{"compound": "3C-CSi", "system": "Cd atom occupying a C lattice site, charge state +1, 3 unpaired electrons, free-carrier scattering neglected, defect concentration 1 × 10²⁰ cm⁻³", "method": "PBEsol (partly with r²SCAN force constants) + T-matrix and Boltzmann transport", "remark": "the same calculation in r2SCAN missed its lab check on dopants that give free carriers; the defect's scattering is probably a little low; leaves out scattering by the defect's spin or reorientation; may not be converged in the phonon mesh; from a small supercell, whose images affect the defect strongly", "relative reduction in κ_ph (300 K) [%]": 66, "extra thermal resistivity at T = 300 K [m K/kW]": 4.0}
{"compound": "wurtzite AlN", "space_group": "P6_3mc", "system": "Cl atom occupying a N lattice site, charge state 0, optimized geometry with off-center Cl, 1E20 defects/cc, directional average", "method": "HSE06 (partly with r²SCAN force constants) + T-matrix and Boltzmann transport", "remark": "the same calculation in r2SCAN missed its lab check; the change in the bonds probably reaches beyond the atoms calculated", "relative reduction in κ_ph (300 K) [%]": 73, "extra thermal resistivity at T = 300 K [m K/kW]": 8.1}
{"compound": "baddeleyite-type HfO2", "system": "Nb atom occupying a Hf lattice site, charge state +1, free-carrier scattering neglected, defect concentration 1 × 10²⁰ cm⁻³, directionally averaged", "method": "r²SCAN + T-matrix and Boltzmann transport", "remark": "this method missed its lab check on dopants that give free carriers; the defect's scattering is probably a little low; the host's anharmonic force constants fit less well than usual", "relative reduction in κ_ph (300 K) [%]": 4.6, "extra thermal resistivity at T = 300 K [m K/kW]": 3.7}
{"compound": "zinc blende AsGa", "space_group": "F-43m", "system": "Ni interstitial, neutral charge state, defect density 1×10²⁰ cm⁻³", "method": "HSE06 (partly with r²SCAN force constants) + T-matrix and Boltzmann transport", "remark": "the same calculation in r2SCAN missed its lab check", "relative reduction in κ_ph (300 K) [%]": 40, "extra thermal resistivity at T = 300 K [m K/kW]": 15}
{"compound": "B1 MgO", "system": "C atom occupying an O lattice site, q = +4, C relaxed into a vacancy–C_i-like complex, phonon–electron scattering omitted, n_def = 1 × 10^20 cm^-3", "method": "HSE06 (partly with r²SCAN force constants) + T-matrix and Boltzmann transport", "remark": "the same calculation in r2SCAN missed its lab check on dopants that give free carriers; the defect's scattering is probably a little low", "relative reduction in κ_ph (300 K) [%]": 40, "extra thermal resistivity at T = 300 K [m K/kW]": 12}
{"compound": "cubic BP", "system": "O atom occupying a P lattice site, charge state -1, off-center O, free-carrier scattering neglected, defect concentration 1×10²⁰ cm⁻³", "method": "HSE06 (partly with r²SCAN force constants) + T-matrix and Boltzmann transport", "remark": "the same calculation in r2SCAN missed its lab check on dopants that give free carriers; from a small supercell, whose images affect the defect strongly", "relative reduction in κ_ph (300 K) [%]": 71, "extra thermal resistivity at T = 300 K [m K/kW]": 4.5}
{"compound": "beta-Ga2O3", "system": "Nb atom occupying a Ga lattice site, 1×10²⁰ defects per cm³ on octahedral gallium sites, each of charge +2, ignoring scattering by free electrons and holes, mean over crystal directions", "method": "PBEsol (partly with r²SCAN force constants) + T-matrix and Boltzmann transport", "remark": "the same calculation in r2SCAN missed its lab check on dopants that give free carriers; the defect's scattering is probably a little low; probably a little high, from the phonon mesh", "relative reduction in κ_ph (300 K) [%]": 19, "extra thermal resistivity at T = 300 K [m K/kW]": 14}
{"compound": "sapphire (Al2O3)", "system": "As atom occupying an O lattice site, charge state -1, free-carrier scattering neglected, defect concentration 1 × 10²⁰ cm⁻³, directionally averaged", "method": "PBEsol (partly with r²SCAN force constants) + T-matrix and Boltzmann transport", "remark": "the same calculation in r2SCAN missed its lab check on dopants that give free carriers; the defect's scattering is probably a little low", "relative reduction in κ_ph (300 K) [%]": 35, "extra thermal resistivity at T = 300 K [m K/kW]": 15}
{"compound": "BN", "space_group": "F-43m", "system": "Cl atom occupying a N lattice site, N_defect = 1e20 cm^-3, charge state +2, free-carrier scattering omitted", "method": "PBEsol (partly with r²SCAN force constants) + T-matrix and Boltzmann transport", "remark": "the same calculation in r2SCAN missed its lab check on dopants that give free carriers; the defect's scattering is probably a little low; from a small supercell, whose images affect the defect strongly", "relative reduction in κ_ph (300 K) [%]": 48, "extra thermal resistivity at T = 300 K [m K/kW]": 1.1}
{"compound": "Si-I", "system": "substitutional Gd atom, charge state +1, off-center Gd, free-carrier scattering neglected, defect concentration 1×10²⁰ cm⁻³", "method": "HSE06 (partly with r²SCAN force constants) + T-matrix and Boltzmann transport", "remark": "the same calculation in r2SCAN missed its lab check on dopants that give free carriers; from a small supercell, whose images affect the defect strongly", "relative reduction in κ_ph (300 K) [%]": 73, "extra thermal resistivity at T = 300 K [m K/kW]": 16}
{"compound": "wurtzite BeO", "space_group": "P63mc", "system": "P on O's site, neutral, 1 unpaired electron, 1e20 defects/cm³, averaged over directions", "method": "HSE06 (partly with r²SCAN force constants) + T-matrix and Boltzmann transport", "remark": "the same calculation in r2SCAN missed its lab check; leaves out scattering by the defect's spin or reorientation; the change in the bonds probably reaches beyond the atoms calculated; from a small supercell, whose images affect the defect strongly", "relative reduction in κ_ph (300 K) [%]": 61, "extra thermal resistivity at T = 300 K [m K/kW]": 4.1}
{"compound": "GaInO4Zn", "space_group": "R3m", "system": "As atom occupying a Ga lattice site, ordered model, q = 0, defect density 1e20 cm⁻³, orientational average", "method": "HSE06 (partly with r²SCAN force constants) + T-matrix and Boltzmann transport", "remark": "the same calculation in r2SCAN missed its lab check; the real, disordered material conducts heat much less well; probably a little high, from the phonon mesh", "relative reduction in κ_ph (300 K) [%]": 32, "extra thermal resistivity at T = 300 K [m K/kW]": 18}
{"compound": "wurtzite GaN", "space_group": "P6_3mc", "system": "Cu interstitial, charge state +1, free-carrier scattering neglected, defect concentration 1 × 10²⁰ cm⁻³, directionally averaged", "method": "r²SCAN + T-matrix and Boltzmann transport", "remark": "this method missed its lab check on dopants that give free carriers; the defect's scattering is probably a little low", "relative reduction in κ_ph (300 K) [%]": 55, "extra thermal resistivity at T = 300 K [m K/kW]": 5.1}
{"compound": "beta-N4Si3", "space_group": "P6_3/m", "system": "B atom occupying a Si lattice site, charge state -1, free-carrier scattering neglected, defect concentration 1 × 10²⁰ cm⁻³, directionally averaged", "method": "HSE06 (partly with r²SCAN force constants) + T-matrix and Boltzmann transport", "remark": "the same calculation in r2SCAN missed its lab check on dopants that give free carriers; the defect's scattering is probably a little low; this method makes the pure crystal's conductivity far too high; a defect's relative effect may be much too large", "relative reduction in κ_ph (300 K) [%]": 17}
{"compound": "zinc-blende GaP", "space_group": "F-43m", "system": "Ti on Ga's site, charge +1, no free-carrier scattering, 1e20 defects/cm³", "method": "r²SCAN + T-matrix and Boltzmann transport", "remark": "this method missed its lab check on dopants that give free carriers; the defect's scattering is probably a little low", "relative reduction in κ_ph (300 K) [%]": 52, "extra thermal resistivity at T = 300 K [m K/kW]": 10}
{"compound": "C", "space_group": "Fd-3m", "system": "O on C's site, charge +2, no free-carrier scattering, 1e20 defects/cm³", "method": "HSE06 (partly with r²SCAN force constants) + T-matrix and Boltzmann transport", "remark": "the same calculation in r2SCAN missed its lab check on dopants that give free carriers; from a small supercell, whose images affect the defect strongly", "relative reduction in κ_ph (300 K) [%]": 65, "extra thermal resistivity at T = 300 K [m K/kW]": 0.73}
{"compound": "zinc blende AlP", "space_group": "F-43m", "system": "Sn atom occupying a P lattice site, N_defect = 1e20 cm^-3, charge state -1, free-carrier scattering omitted", "method": "HSE06 (partly with r²SCAN force constants) + T-matrix and Boltzmann transport", "remark": "the same calculation in r2SCAN missed its lab check on dopants that give free carriers; the defect's scattering is probably a little low", "relative reduction in κ_ph (300 K) [%]": 60, "extra thermal resistivity at T = 300 K [m K/kW]": 14}
{"compound": "rutile O2Sn", "system": "Ti atom occupying a Sn lattice site, isotropic average, with 1e20 neutral defects per cm³", "method": "PBEsol (partly with r²SCAN force constants) + T-matrix and Boltzmann transport", "remark": "the same calculation in r2SCAN missed its lab check", "relative reduction in κ_ph (300 K) [%]": 10, "extra thermal resistivity at T = 300 K [m K/kW]": 3.0}
{"compound": "cubic BAs", "space_group": "F-43m", "system": "Mo on B's site, charge -1, no free-carrier scattering, 1e20 defects/cm³", "method": "r²SCAN + T-matrix and Boltzmann transport", "remark": "this method missed its lab check on dopants that give free carriers", "relative reduction in κ_ph (300 K) [%]": 91, "extra thermal resistivity at T = 300 K [m K/kW]": 7.0}